First-principles data

Calculations on CaY7N8 (No. 225) with DFT (r2SCAN) yield a bulk modulus of 159 GPa.